First-principles data

- NbAlCo2 (I-4m2): MACE-MPA-0 (machine-learned potential) NbAl3–NbCo3 mixing energy (I4/mmm endmembers as reference) -31.29 meV per atom
- intermetallic NbAl2Co (Fmmm): MACE-MPA-0 (machine-learned potential) NbAl3–NbCo3 mixing energy (I4/mmm endmembers as reference) 180.7 meV per atom